Calculated properties

When zinc-blende Si0.5Ge0.5 is calculated with GFN1-xTB (tight binding), the enthalpy of mixing ΔH_mix with respect to pure Fd-3m silicon and Fd-3m germanium is -50.91 meV/atom.